Relaxed structures from a DFT study of Sr on Hf's site next to Ta on Hf's site in HfZrO4 (Pc)

They can include metastable forms and reference structures, such as a clean host or a free molecule. Learned potentials proposed many of the starting structures, and made any amorphous part.

A periodic cell (Hf22O96SrTaZr24, charge -3), relaxed in DD-r2SCAN (20.5% exact exchange):
144
Lattice="-5.2573 -10.0683 5.0593 -5.2122 5.0342 -10.1186 5.2723 -5.0342 -10.1186" pbc="T T T"
Zr -0.014 -1.365 -17.53
O -1.389 -4.907 -16.492
O -1.405 0.122 -16.403
O -0.705 -2.209 -15.674
Hf -2.396 -6.183 -15.177
Hf -2.441 -1.189 -15.144
Ta 0.46 -3.832 -15.048
O -3.784 -5.215 -13.91
O -1.16 -4.802 -13.94
O -3.84 -0.191 -13.925
O -1.241 0.232 -13.914
O -1.901 -7.185 -13.352
O -4.493 -7.891 -13.344
O -4.517 -2.883 -13.349
O 0.68 -2.859 -13.343
O -1.952 -2.098 -13.263
Zr -5.356 -6.219 -12.652
Zr 2.458 -3.894 -12.697
Zr -2.759 1.188 -12.682
Zr -2.731 -8.91 -12.599
Zr -0.162 -6.23 -12.615
Zr -2.725 -3.859 -12.648
Zr -0.154 -1.103 -12.632
O -4.112 -10.086 -11.433
O -1.227 -9.765 -11.444
O -3.986 -5.222 -11.371
O 1.26 -5.234 -11.352
O 3.894 -4.851 -11.367
O -1.366 -4.839 -11.37
O -3.963 -0.218 -11.403
O -1.362 0.205 -11.388
O -3.3 2.179 -10.916
O -3.289 -7.865 -10.778
O -5.938 -7.207 -10.836
O -3.292 -2.876 -10.797
O 1.927 -2.883 -10.751
O -5.9 -2.172 -10.826
O -0.673 -2.175 -10.797
O -0.668 -7.174 -10.733
Hf -5.048 1.149 -10.203
Sr -2.489 -11.385 -10.058
Hf -5.065 -8.877 -10.093
Hf 0.191 -8.926 -10.106
Hf -2.417 -6.197 -10.081
Hf 2.857 -6.195 -10.088
Hf -5.038 -3.861 -10.114
Hf 0.222 -3.867 -10.098
Hf -2.404 -1.184 -10.141
O -6.426 -4.836 -8.862
O -3.814 -0.209 -8.875
O -6.41 0.183 -8.895
O -1.167 0.164 -8.895
O -3.8 -5.185 -8.846
O 1.454 -5.233 -8.84
O 4.085 -4.875 -8.823
O -1.179 -4.831 -8.84
O -3.968 -10.15 -8.746
O -1.128 -9.798 -8.744
O -4.504 2.215 -8.592
O 0.733 -7.884 -8.279
O -4.52 -7.82 -8.308
O -7.152 -7.181 -8.317
O -4.545 -2.868 -8.284
O 0.699 -2.897 -8.258
O -7.143 -2.164 -8.303
O -1.923 -2.151 -8.305
O -1.928 -7.16 -8.249
O 3.379 -7.219 -8.248
O -1.869 -12.227 -7.905
Zr -2.797 1.166 -7.672
Zr -2.758 -8.904 -7.583
Zr 2.481 -8.905 -7.582
Zr -5.384 -6.187 -7.577
Zr -0.138 -6.219 -7.583
Zr 2.516 -3.894 -7.565
Zr -8.018 -3.845 -7.579
Zr -2.767 -3.831 -7.566
Zr -5.402 -1.166 -7.57
Zr -0.14 -1.182 -7.596
Zr -0.15 -11.249 -7.525
O -1.405 0.203 -6.361
O -4 -10.261 -6.269
O 1.232 -10.24 -6.291
O -1.39 -9.857 -6.252
O -9.252 -5.225 -6.306
O -4.011 -5.207 -6.303
O 1.21 -5.215 -6.312
O -6.642 -4.841 -6.322
O -1.399 -4.834 -6.308
O -3.992 -0.186 -6.284
O -3.811 2.307 -6.299
O -3.313 -7.878 -5.769
O 1.904 -7.896 -5.751
O -5.934 -7.21 -5.78
O -8.558 -2.841 -5.786
O -5.941 -2.187 -5.751
O -0.716 -2.159 -5.773
O -0.69 -7.193 -5.737
O 1.925 -2.867 -5.734
O -3.325 -2.838 -5.746
O -0.623 -12.196 -5.584
Hf -2.427 -11.277 -5.052
Hf -7.693 -6.209 -5.064
Hf -2.44 -6.197 -5.057
Hf 0.163 -3.851 -5.073
Hf -2.452 -1.11 -5.054
Hf 0.192 -13.955 -4.995
Hf -5.037 -8.88 -5.046
Hf 0.172 -8.902 -5.045
Hf -5.061 -3.86 -5.032
O -3.809 -10.272 -3.78
O -1.199 -9.875 -3.765
O -9.007 -5.211 -3.788
O -3.804 -5.221 -3.794
O -6.441 -4.876 -3.836
O -1.21 -4.838 -3.806
O -1.186 0.165 -3.813
O -3.96 -0.387 -3.744
O -4.494 -7.901 -3.28
O -7.136 -7.237 -3.304
O 0.677 -2.875 -3.261
O -1.939 -2.158 -3.257
O -1.943 -12.23 -3.193
O -1.914 -7.199 -3.249
O -4.586 -2.941 -3.18
Zr -2.76 -8.901 -2.528
Zr -5.389 -6.2 -2.522
Zr -0.158 -6.216 -2.549
Zr -2.78 -3.836 -2.511
Zr -0.16 -1.171 -2.523
O -4.014 -10.276 -1.259
O -1.392 -4.871 -1.287
O -1.383 -9.879 -1.248
O -3.966 -5.264 -1.243
O -5.832 -7.328 -0.861
O -0.754 -2.218 -0.779
O -3.262 -7.941 -0.682
O -3.325 -2.865 -0.672
Hf -2.446 -11.235 -0.001
Hf -5.052 -8.911 -0.016
Hf -2.446 -6.211 -0.002
O -3.824 -10.27 1.274
O -3.819 -5.228 1.268
O -4.56 -7.899 1.786

A periodic cell (Hf22O96SrTaZr24, charge -1), relaxed in r2SCAN:
144
Lattice="-5.2808 -10.1022 5.078 -5.2348 5.0511 -10.1561 5.2962 -5.0511 -10.1561" pbc="T T T"
Zr -0.138 -1.165 -17.801
O -1.493 -5.014 -16.573
O -1.36 0.36 -16.515
O -0.782 -1.962 -16.098
Hf -2.412 -1.127 -15.267
Hf -2.438 -6.253 -15.214
Sr 0.147 -3.809 -15.199
O -3.859 -5.27 -13.972
O -3.81 -0.177 -13.961
O -1.17 0.192 -13.979
O -1.318 -4.996 -13.856
O -1.864 -2.21 -13.473
O -4.56 -7.945 -13.418
O -1.894 -7.315 -13.43
O -4.527 -2.889 -13.417
O 0.784 -2.874 -13.05
Zr -2.773 -8.937 -12.697
Zr -5.383 -6.227 -12.686
Zr -0.121 -6.241 -12.687
Zr -2.751 -3.901 -12.71
Zr 2.508 -3.889 -12.658
Zr -0.147 -1.19 -12.653
Zr -2.755 1.184 -12.696
O -3.992 -10.291 -11.404
O -1.428 -9.965 -11.383
O 1.255 -5.258 -11.372
O -3.995 -5.234 -11.411
O -1.364 -4.851 -11.37
O 3.905 -4.876 -11.418
O -4.012 -0.186 -11.428
O -1.385 0.189 -11.408
O -3.327 -7.903 -10.866
O -0.702 -7.264 -10.861
O -3.315 -2.861 -10.859
O -5.944 -2.189 -10.872
O -3.315 2.185 -10.862
O -5.919 -7.187 -10.815
O -0.689 -2.158 -10.799
O 2.009 -2.923 -10.702
Ta -2.405 -11.266 -10.166
Hf -5.071 -8.92 -10.174
Hf 2.827 -6.223 -10.164
Hf 0.203 -3.873 -10.153
Hf -5.068 1.176 -10.16
Hf 0.225 -8.919 -10.149
Hf -2.428 -6.219 -10.148
Hf -5.055 -3.869 -10.147
Hf -2.445 -1.181 -10.146
O -3.765 -10.346 -8.937
O -1.184 -9.915 -8.904
O 1.429 -5.258 -8.873
O -3.814 -5.249 -8.882
O -6.437 -4.867 -8.884
O -1.187 -4.857 -8.87
O 4.055 -4.844 -8.915
O -3.831 -0.178 -8.931
O -6.439 0.188 -8.902
O -1.193 0.19 -8.889
O -1.943 -12.256 -8.444
O 3.332 -7.234 -8.392
O -7.175 -2.201 -8.375
O -4.557 -7.979 -8.319
O 0.693 -7.946 -8.339
O -7.187 -7.212 -8.329
O -1.928 -7.219 -8.328
O -4.552 -2.889 -8.322
O 0.676 -2.888 -8.298
O -1.943 -2.148 -8.306
O -4.543 2.167 -8.325
Zr -0.131 -11.284 -7.624
Zr -2.763 -8.925 -7.616
Zr 2.496 -8.925 -7.608
Zr -5.395 -6.245 -7.62
Zr -0.134 -6.226 -7.614
Zr -8.02 -3.875 -7.614
Zr -2.77 -3.86 -7.593
Zr 2.479 -3.845 -7.642
Zr -5.395 -1.172 -7.587
Zr -0.138 -1.172 -7.603
Zr -2.761 1.147 -7.649
O -3.867 -0.304 -6.422
O -4.017 -10.301 -6.341
O 1.182 -10.287 -6.334
O -1.406 -9.922 -6.347
O -9.284 -5.255 -6.344
O -4.021 -5.258 -6.333
O 1.248 -5.228 -6.334
O -6.65 -4.875 -6.328
O -1.38 -4.862 -6.332
O -1.339 0.262 -6.326
O -3.163 2.381 -5.87
O -0.721 -12.31 -5.825
O -3.332 -7.925 -5.779
O 1.928 -7.915 -5.784
O -5.959 -7.254 -5.797
O -0.706 -7.241 -5.791
O -8.613 -2.879 -5.798
O 1.921 -2.84 -5.778
O -5.953 -2.211 -5.771
O -0.704 -2.165 -5.781
O -3.308 -2.912 -5.727
Hf 0.186 -13.992 -5.098
Hf -2.443 -11.279 -5.063
Hf -5.077 -8.936 -5.082
Hf 0.181 -8.925 -5.081
Hf -7.697 -6.239 -5.071
Hf -2.44 -6.225 -5.081
Hf -5.072 -3.886 -5.06
Hf 0.188 -3.859 -5.076
Hf -2.453 -1.151 -5.079
O -3.843 -10.297 -3.815
O -1.213 -9.903 -3.816
O -3.826 -5.272 -3.804
O -9.089 -5.233 -3.832
O -6.448 -4.891 -3.79
O -1.195 -4.869 -3.82
O -1.184 0.188 -3.814
O -3.762 -0.278 -3.703
O -4.569 -7.95 -3.256
O -7.164 -7.242 -3.279
O -1.932 -7.223 -3.263
O 0.709 -2.879 -3.263
O -1.905 -2.198 -3.25
O -1.938 -12.227 -3.215
O -4.576 -2.918 -3.233
Zr -2.778 -8.925 -2.541
Zr -5.398 -6.252 -2.535
Zr -0.143 -6.234 -2.546
Zr -2.782 -3.87 -2.546
Zr -0.152 -1.186 -2.543
O -4.019 -10.287 -1.26
O -1.395 -9.892 -1.256
O -4.046 -5.229 -1.256
O -1.405 -4.865 -1.266
O -3.357 -7.899 -0.726
O -3.351 -2.866 -0.709
O -0.714 -2.185 -0.709
O -5.938 -7.154 -0.619
Hf -2.449 -11.271 -0.002
Hf -5.08 -8.925 0.008
Hf -2.445 -6.227 0.001
O -3.837 -10.279 1.256
O -3.838 -5.25 1.271
O -4.589 -7.942 1.839

A periodic cell (Hf22O96SrTaZr24, charge -2, net moment 1 μB), relaxed in r2SCAN:
144
Lattice="-5.2808 -10.1022 5.078 -5.2348 5.0511 -10.1561 5.2962 -5.0511 -10.1561" pbc="T T T"
Zr -0.105 -1.177 -17.775
O -1.353 -4.864 -16.502
O -1.343 0.181 -16.495
O -0.673 -2.184 -15.95
Hf -2.401 -6.227 -15.239
Hf 0.215 -3.875 -15.242
Hf -2.424 -1.174 -15.243
O -3.797 -5.252 -13.967
O -1.167 -4.853 -13.973
O -3.821 -0.21 -13.952
O -1.192 0.206 -13.994
O -1.888 -7.251 -13.467
O -1.927 -2.183 -13.47
O -4.535 -7.936 -13.414
O -4.555 -2.896 -13.421
O 0.726 -2.87 -13.44
Zr -2.743 -8.909 -12.69
Zr -5.389 -6.24 -12.695
Zr -0.113 -6.229 -12.68
Zr -2.766 -3.875 -12.691
Zr 2.504 -3.875 -12.69
Zr -0.147 -1.162 -12.723
Zr -2.776 1.202 -12.72
O 1.401 -5.395 -11.503
O -1.525 -5.057 -11.483
O -4.003 -10.283 -11.418
O -1.368 -9.926 -11.416
O -4.049 -5.252 -11.397
O 3.945 -4.825 -11.411
O -4.009 -0.177 -11.413
O -1.391 0.355 -11.434
O 2.08 -2.768 -11.003
O -0.801 -1.965 -11.023
O -3.331 -7.88 -10.894
O -0.696 -7.262 -10.851
O -5.959 -7.242 -10.859
O -3.325 -2.863 -10.873
O -5.951 -2.2 -10.861
O -3.333 2.209 -10.85
Hf -2.415 -11.289 -10.16
Hf -5.053 -8.922 -10.161
Hf 2.824 -6.205 -10.161
Hf -5.06 -3.895 -10.162
Hf -2.431 -1.128 -10.193
Hf -5.067 1.189 -10.156
Hf 0.202 -8.941 -10.146
Ta -2.424 -6.243 -10.118
Sr 0.124 -3.821 -10.127
O -3.795 -10.28 -8.913
O -1.173 -9.938 -8.89
O -3.88 -5.323 -8.876
O -6.463 -4.851 -8.89
O 4.096 -4.869 -8.897
O -3.836 -0.185 -8.886
O -6.448 0.181 -8.896
O -1.21 0.206 -8.905
O 1.509 -5.338 -8.784
O -1.355 -4.984 -8.764
O -1.878 -12.292 -8.383
O -1.937 -7.291 -8.412
O -1.883 -2.202 -8.398
O -4.582 -7.96 -8.319
O 0.688 -7.973 -8.311
O -7.196 -7.177 -8.284
O 3.373 -7.248 -8.327
O -4.542 -2.899 -8.347
O -7.179 -2.17 -8.336
O -4.55 2.171 -8.344
O 0.762 -2.871 -7.981
Zr -0.125 -11.298 -7.615
Zr -2.777 -8.943 -7.613
Zr 2.497 -8.921 -7.626
Zr -5.402 -6.236 -7.602
Zr -0.13 -6.234 -7.611
Zr -8.026 -3.877 -7.618
Zr -2.777 -3.902 -7.639
Zr 2.494 -3.883 -7.58
Zr -5.391 -1.185 -7.628
Zr -0.16 -1.177 -7.587
Zr -2.776 1.184 -7.626
O -4.034 -10.257 -6.354
O -4.023 -0.185 -6.355
O 1.256 -10.294 -6.336
O -1.382 -9.911 -6.343
O 1.235 -5.259 -6.293
O -9.269 -5.241 -6.337
O -4.012 -5.231 -6.327
O -6.642 -4.841 -6.333
O -1.381 -4.844 -6.29
O -1.4 0.195 -6.335
O -0.629 -12.249 -5.761
O -3.335 -7.898 -5.786
O 1.924 -7.918 -5.794
O -0.715 -7.252 -5.79
O -8.58 -2.864 -5.798
O -3.33 -2.855 -5.783
O -5.949 -2.183 -5.795
O -3.338 2.194 -5.803
O -5.939 -7.186 -5.726
O -0.701 -2.153 -5.719
O 1.993 -2.926 -5.617
Hf 0.198 -13.974 -5.08
Hf -2.43 -11.274 -5.087
Hf -5.088 -8.924 -5.093
Hf 0.194 -8.936 -5.088
Hf -7.703 -6.217 -5.077
Hf -2.44 -6.217 -5.067
Hf -5.068 -3.869 -5.07
Hf 0.184 -3.869 -5.074
Hf -2.458 -1.171 -5.066
O -3.855 -0.176 -3.855
O -3.848 -10.313 -3.821
O -1.194 -9.898 -3.806
O -9.086 -5.235 -3.812
O -3.825 -5.242 -3.804
O -6.453 -4.863 -3.812
O -1.199 -4.86 -3.788
O -1.2 0.184 -3.815
O -1.929 -12.28 -3.27
O -4.571 -7.953 -3.246
O -7.209 -7.207 -3.247
O -1.944 -7.219 -3.247
O -4.568 -2.901 -3.237
O 0.656 -2.894 -3.215
O -1.961 -2.154 -3.234
Zr -2.788 -8.937 -2.544
Zr -5.413 -6.238 -2.547
Zr -0.15 -6.239 -2.535
Zr -2.782 -3.864 -2.512
Zr -0.159 -1.17 -2.528
O -1.417 -9.918 -1.26
O -4.038 -5.262 -1.256
O -1.401 -4.874 -1.251
O -4.032 -10.304 -1.246
O -3.345 -7.928 -0.7
O -5.972 -7.254 -0.726
O -0.73 -2.184 -0.711
O -3.328 -2.922 -0.643
Hf -2.458 -11.278 0.017
Hf -5.094 -8.935 0.003
Hf -2.457 -6.235 -0.001
O -3.856 -10.302 1.272
O -3.842 -5.267 1.269
O -4.572 -7.948 1.815

A periodic cell (Hf22O96SrTaZr24, charge -3), relaxed in r2SCAN:
144
Lattice="-5.2808 -10.1022 5.078 -5.2348 5.0511 -10.1561 5.2962 -5.0511 -10.1561" pbc="T T T"
Zr -0.017 -1.371 -17.6
O -1.377 -4.906 -16.536
O -1.416 0.122 -16.459
O -0.716 -2.226 -15.743
Hf -2.405 -6.205 -15.236
Hf -2.454 -1.193 -15.202
Ta 0.44 -3.855 -15.12
O -3.799 -5.237 -13.962
O -1.17 -4.813 -13.988
O -3.852 -0.193 -13.976
O -1.24 0.234 -13.966
O -4.517 -7.921 -13.392
O -1.914 -7.209 -13.405
O -4.54 -2.894 -13.4
O 0.696 -2.863 -13.429
O -1.958 -2.108 -13.319
Zr -5.379 -6.239 -12.701
Zr -0.166 -6.249 -12.664
Zr -2.739 -3.872 -12.696
Zr 2.472 -3.913 -12.741
Zr -0.149 -1.107 -12.684
Zr -2.768 1.192 -12.731
Zr -2.741 -8.942 -12.648
O -4.133 -10.12 -11.473
O -1.234 -9.796 -11.482
O 1.264 -5.252 -11.39
O -4.006 -5.241 -11.409
O -1.374 -4.854 -11.407
O 3.911 -4.865 -11.404
O -3.981 -0.22 -11.444
O -1.368 0.205 -11.429
O -3.314 2.187 -10.951
O -5.965 -7.235 -10.874
O -5.926 -2.181 -10.862
O -3.303 -7.89 -10.814
O -0.67 -7.201 -10.769
O -3.308 -2.882 -10.836
O 1.933 -2.887 -10.794
O -0.676 -2.189 -10.844
Hf -5.059 -3.874 -10.154
Hf -2.411 -1.188 -10.184
Hf -5.069 1.152 -10.245
Sr -2.5 -11.427 -10.096
Hf 0.194 -8.958 -10.146
Hf -5.086 -8.905 -10.132
Hf -2.425 -6.218 -10.119
Hf 2.872 -6.216 -10.127
Hf 0.225 -3.88 -10.136
O 1.466 -5.253 -8.872
O -3.81 -5.204 -8.877
O 4.109 -4.889 -8.853
O -6.45 -4.848 -8.893
O -1.178 -4.845 -8.87
O -3.827 -0.216 -8.913
O -6.435 0.186 -8.925
O -1.167 0.166 -8.93
O -3.978 -10.183 -8.779
O -1.128 -9.83 -8.777
O -4.533 2.214 -8.62
O 0.735 -7.914 -8.309
O -4.543 -7.847 -8.339
O -7.187 -7.202 -8.348
O -1.938 -7.183 -8.28
O 3.388 -7.24 -8.284
O -4.568 -2.88 -8.315
O 0.7 -2.906 -8.291
O -7.18 -2.166 -8.329
O -1.933 -2.157 -8.34
O -1.874 -12.274 -7.939
Zr -2.809 1.167 -7.707
Zr -0.149 -11.288 -7.555
Zr -2.768 -8.933 -7.611
Zr 2.496 -8.935 -7.612
Zr -5.406 -6.205 -7.606
Zr -0.137 -6.24 -7.612
Zr -8.052 -3.858 -7.609
Zr 2.528 -3.907 -7.594
Zr -2.777 -3.841 -7.593
Zr -5.423 -1.171 -7.604
Zr -0.14 -1.184 -7.626
O -1.414 0.209 -6.383
O -4.018 -10.297 -6.289
O 1.243 -10.277 -6.312
O -1.395 -9.89 -6.272
O -9.295 -5.243 -6.325
O -4.032 -5.225 -6.32
O 1.211 -5.232 -6.332
O -6.673 -4.855 -6.341
O -1.408 -4.85 -6.327
O -4.011 -0.196 -6.311
O -3.827 2.308 -6.317
O -3.326 -7.902 -5.788
O 1.911 -7.919 -5.772
O -5.96 -7.238 -5.799
O -0.694 -7.221 -5.755
O 1.932 -2.872 -5.753
O -8.597 -2.848 -5.804
O -3.34 -2.843 -5.764
O -5.969 -2.195 -5.77
O -0.721 -2.167 -5.793
O -0.628 -12.241 -5.603
Hf -2.435 -11.315 -5.071
Hf -5.056 -8.909 -5.067
Hf 0.175 -8.933 -5.066
Hf -7.724 -6.229 -5.086
Hf -2.449 -6.217 -5.076
Hf -5.081 -3.87 -5.051
Hf 0.163 -3.861 -5.094
Hf -2.464 -1.106 -5.074
Hf 0.194 -14.003 -5.013
O -3.82 -10.309 -3.793
O -1.2 -9.904 -3.778
O -9.044 -5.234 -3.801
O -3.816 -5.241 -3.806
O -6.466 -4.892 -3.85
O -1.21 -4.851 -3.818
O -3.98 -0.391 -3.759
O -1.188 0.168 -3.826
O -4.519 -7.93 -3.293
O -7.174 -7.259 -3.314
O -1.927 -7.22 -3.259
O 0.677 -2.887 -3.273
O -1.952 -2.161 -3.267
O -1.955 -12.269 -3.206
O -4.611 -2.952 -3.192
Zr -0.159 -6.236 -2.56
Zr -2.771 -8.93 -2.539
Zr -5.41 -6.22 -2.534
Zr -2.792 -3.845 -2.522
Zr -0.158 -1.175 -2.533
O -4.035 -10.31 -1.259
O -1.401 -4.887 -1.287
O -1.392 -9.911 -1.249
O -3.987 -5.282 -1.243
O -5.856 -7.352 -0.862
O -0.757 -2.228 -0.779
O -3.276 -7.965 -0.681
O -3.341 -2.871 -0.672
Hf -2.456 -11.272 -0.002
Hf -5.073 -8.939 -0.017
Hf -2.457 -6.232 -0.004
O -3.837 -10.308 1.28
O -3.832 -5.247 1.273
O -4.582 -7.928 1.792
